Task: estimate the optPBE-vdW result for a (110) slab of Zn2Pd8Sb (space group #12) (thickness t = 3.9 Å) (remark: doubtful: it includes the strain energy of another functional's geometry).
Answer: surface energy 1.50 J/m2

Q: What does r²SCAN+SOC give for a (100) slab of Pd13Si2 (space group #2) (thickness t = 9.7 Å) (remark: doubtful: it includes the strain energy of another functional's geometry)?
A: The surface energy is 1.73 J/m2.

Q: What does BEEF-vdW give for a (110) slab of Ni3CoFe (space group #63) (thickness t = 13.8 Å) (remark: doubtful: it includes the strain energy of another functional's geometry)?
A: The surface energy is 2.56 J/m2.

Q: What does BEEF-vdW give for a (100) slab of Ta2ZrHfSi2 (space group #107) (thickness t = 9.5 Å)?
A: The surface energy is 2.53 J/m2.

Q: What does HISS give for a (11-20) slab of CuNiIrBa (space group #160) (thickness t = 8.4 Å) (remark: doubtful: it includes the strain energy of another functional's geometry)?
A: The surface energy is 1.31 J/m2.

Task: estimate the MACE-MPA-0 (machine-learned potential) result for a (010) slab of Fe11Si (space group #65) (thickness t = 17.7 Å).
Answer: surface energy 2.50 J/m2

Task: estimate the PBEsol result for a (100) slab of Ag2GeS2Se (space group #36) (thickness t = 11.8 Å).
Answer: surface energy 0.18 J/m2

Q: What does LDA give for a (100) slab of W2Ti (space group #139) (thickness t = 11.0 Å) (remark: doubtful: it includes the strain energy of another functional's geometry)?
A: The surface energy is 3.50 J/m2.

Task: estimate the LDA result for a (110) slab of WTiN (space group #109) (thickness t = 6.0 Å) (remark: doubtful: it includes the strain energy of another functional's geometry).
Answer: surface energy 3.28 J/m2

Task: estimate the PET-MAD-S 1.6 (machine-learned potential) result for a (10-11) slab of InPd6La2 (space group #164) (thickness t = 7.7 Å).
Answer: surface energy 1.04 J/m2

Task: estimate the r²SCAN result for a (10-11) slab of Ni2CoFe2 (space group #166) (thickness t = 6.4 Å).
Answer: surface energy 2.44 J/m2

Task: estimate the r²SCAN result for the (010) surface of Pb4SnSe4Te (space group Cm) (8.7 Å film).
Answer: surface energy 0.27 J/m2

Task: estimate the r²SCAN+rVV10 result for a (001) slab of ordered Hf0.5Ti0.5N (space group #141) (thickness t = 6.5 Å) (remark: doubtful: it includes the strain energy of another functional's geometry).
Answer: surface energy 1.86 J/m2

Task: estimate the PBEsol result for a (110) slab of Zn3CrZr4 (space group #123) (thickness t = 4.6 Å).
Answer: surface energy 1.86 J/m2

Q: What does HSE06 give for a (100) slab of ZnCu2Sr2 (space group #71) (thickness t = 8.5 Å) (remark: doubtful: it includes the strain energy of another functional's geometry)?
A: The surface energy is 0.68 J/m2.

Q: What does PET-OMAD-S (machine-learned potential) give for the (11-20) surface of SrTiSb2 (space group R-3m) (6.2 Å film)?
A: The surface energy is 0.72 J/m2.